bridged organosilica glass (SiCOH) with 25% CH₂ and 75% O bridges (simulated as Si₃₂C₁₆O₄₈H₃₂), reaction Si-C + HCl → Si-Cl + H-C of one molecule with one Si-C bond, single representative site, Si-C length 1.84 Å, attacked Si coordination 3 O + 1 C, leaving C coordination 2 H + 2 Si, angles at C of 105, 106 and 132 deg to the bond, intact molecule beside it | r²SCAN+rVV10 (remark: the glass is a bond-switching model) | distance from the attacked Si to the leaving C 1.84 Å | distance from the attacked Si to the molecule's Cl 4.73 Å | distance from the molecule's Cl to the transferred H 1.29 Å | distance from the leaving C to the transferred H 3.90 Å
porous organosilica glass (SiCOH) with Me/Si = 2/3 (simulation cell: Si₂₇C₁₈O₄₅H₅₄), reaction Si-CH3 + H2 → Si-H + CH4 of one molecule with one Si-CH3 bond, pre-reaction complex at one 1.84 Å Si–C bond chosen for a low-energy transition state, attacked Si bonded to 3 O and 1 C, leaving C bonded to 3 H and 1 Si at 110°, 111° and 111° to that bond | r²SCAN+rVV10 (remark: the glass is a bond-switching model) | distance from the attacked Si to the leaving C 1.84 Å | distance from the attacked Si to the molecule's attacking H 5.91 Å | distance from the molecule's attacking H to the transferred H 0.74 Å | distance from the leaving C to the transferred H 5.22 Å
hydrogenated amorphous silicon carbonitride (SiCN:H) with 39% H (modelled as Si36N22C28H54), reaction Si-CH3 + CH3OH → Si-OCH3 + CH4 of one molecule with one Si-CH3 bond, at one 1.86 Å bond picked for a low transition state, with the attacked Si bonded to 2 N and 2 C, and the leaving C to 3 H and 1 Si at angles of 110°, 111° and 112° to the bond, with the molecule beside it, before it reacts | r²SCAN+rVV10 (remark: the glass is a bond-switching model) | distance from the attacked Si to the leaving C 1.86 Å | distance from the attacked Si to the molecule's O 5.52 Å | distance from the molecule's O to the transferred H 0.97 Å | distance from the leaving C to the transferred H 5.28 Å